Computed values

Task: estimate the ωB97M-V without VV10//ωB97X-D3(BJ) result for gaseous Se(SH) (name: (sulfanyl)selenium).
Answer: permanent dipole moment 1.03 D

Q: What does scalar-relativistic r2SCAN give for an isolated Ni⁰–Nb⁰ atom pair (lowest-lying state found, taken as positive with the positive pole at Nb)?
A: The μ at 1.2 Å separation is 3.61 D, the μ at 1.3 Å separation is 3.51 D, the μ at 1.4 Å separation is 3.36 D, the μ at 1.5 Å separation is 3.13 D, the μ at 1.6 Å separation is 1.62 D and the μ at 1.8 Å separation is 1.69 D.

Task: estimate the ωB97X-D3(BJ) result for gaseous Mo(OSi(OSiH3)3)(NH2)Cl4.
Answer: total dipole moment 4.80 D

Task: estimate the ωB97X-D3(BJ) result for gaseous Hf(OSiI(OSiH3)2)I3.
Answer: total dipole moment 1.09 D